Nb2CrMn (space group Fm-3m) (+2% uniaxial strain along [001]) was studied in hybrid DFT (HSE06), where its electronic DOS in a window of about ±0.2 eV centered on the Fermi energy equals 0.697 states/eV per atom, its average Fermi velocity equals 4.826 10⁵ m/s, its strain-induced change in total energy equals 6.274 meV per atom and its σ (uniaxial, tension positive) equals 7.328 GPa. Within BEEF-vdW, W₅Ag (space group Cmmm) ((001) plane strained biaxially by +2%, remaining dimensions unchanged) is found to have an electronic DOS in a window of about ±0.2 eV centered on the Fermi energy of 0.942 states/eV per atom, a strain-induced change in total energy of 22.70 meV per atom and a mean in-plane stress (negative in compression) of 10.49 GPa. Within DFT (r2SCAN), Ta3W2Cu (space group P4/mmm) is found to have an electronic DOS in a window of about ±0.2 eV centered on the Fermi energy of 0.923 states/eV per atom. SrScSn (space group P4/nmm) was studied in hybrid DFT (HSE06), where its electronic DOS in a window of about ±0.2 eV centered on the Fermi energy equals 1.026 states/eV per atom. Within r²SCAN+SOC, Zr₃CN (space group R3̄) is found to have an electronic DOS in a window of about ±0.2 eV centered on the Fermi energy of 0.702 states/eV per atom. TaHfMo4 (space group P-3m1) was studied in hybrid DFT (HSE06), where its electronic DOS in a window of about ±0.2 eV centered on the Fermi energy equals 0.652 states/eV per atom. Within SCAN, MgLaAuGa (space group F4̄3m) (remark: doubtful) is found to have an electronic DOS in a window of about ±0.2 eV centered on the Fermi energy of 0.410 states/eV per atom. ZnV₄GaC₂ (space group P6̄m2) (at the lattice parameters of MgV₄GaC₂) was studied in DFT (PBEsol), where its electronic DOS in a window of about ±0.2 eV centered on the Fermi energy equals 0.525 states/eV per atom. Within hybrid DFT (HSE06), TiCoSi (space group P6̄2m) (remark: doubtful: the average over energy may be far from the value at the Fermi level itself, and can even change the other way) is found to have an electronic DOS in a window of about ±0.2 eV centered on the Fermi energy of 0.339 states/eV per atom. In₅N₂P₂As (space group R3m) ((0001) plane strained biaxially by +2.4%, remaining dimensions unchanged) was studied in rev-vdW-DF2, where its electronic DOS in a window of about ±0.2 eV centered on the Fermi energy equals 0.092 states/eV per atom. TiCu2Al (space group Fm-3m) (+1.6% biaxial strain in the (001) plane, other dimensions held) was studied in hybrid DFT (HSE06), where its electronic DOS in a window of about ±0.2 eV centered on the Fermi energy equals 0.340 states/eV per atom, its average Fermi velocity equals 6.418 10⁵ m/s, its strain-induced change in total energy equals 6.053 meV per atom and its mean in-plane stress (negative in compression) equals 4.269 GPa. Ag2B (space group Pnnm) (on the lattice of Pt2B) was studied in DFT (PBEsol), where its electronic DOS in a window of about ±0.2 eV centered on the Fermi energy equals 0.482 states/eV per atom, its intraband plasma frequency ω_p (isotropic average) equals 7.030 eV and its ρ_0λ averaged over transport directions equals 7.628 10⁻¹⁶ Ω m². V4InSnC2 (space group P-6m2) was studied in DFT (r2SCAN), where its electronic DOS in a window of about ±0.2 eV centered on the Fermi energy equals 0.727 states/eV per atom. Within DFT (r2SCAN), Mg2Y3Li (space group P4/mmm) is found to have an electronic DOS in a window of about ±0.2 eV centered on the Fermi energy of 1.146 states/eV per atom. Within r²SCAN+rVV10, Rb₂MnI₅Br (space group I4mm) is found to have an electronic DOS in a window of about ±0.2 eV centered on the Fermi energy of 0.327 states/eV per atom, a near-E_F spin polarization of 35.18 % and a largest atomic spin magnetic moment of 3.657 Bohr magnetons. ZrIr₂ (space group Cmmm) (at the lattice parameters of TiIr₂) was studied in HISS, where its electronic DOS in a window of about ±0.2 eV centered on the Fermi energy equals 0.381 states/eV per atom.